Computed values

With rev-vdW-DF2, we obtain for the reaction Ru(PhEt)(chd)* → Ru(chd)* + PhEt* on Ru(0001) precovered with 3.8 NH per nm² (1.59 nm² cell, PhEt: ethylbenzene, chd: 1,3-cyclohexadiene) (remark: this method missed its lab check on clean surfaces' barriers; any barrier to entering the layer is left out) a transition-state energy relative to the gas-phase reactant of -0.16 eV.
With optB88-vdW//rev-vdW-DF2, we obtain for the reaction Mo(PhEt)2* → Mo(PhEt)* + PhEt* on Mo(110) precovered with 9.1 NH per nm² (1.75 nm² cell, PhEt: ethylbenzene) (remark: the same calculation in rev-vdW-DF2 missed its lab check on clean surfaces' barriers; the layer has a lower arrangement that the search missed; the path may rise further; only an estimate, as no saddle converged) a transition-state energy relative to the gas-phase reactant of 0.73 eV.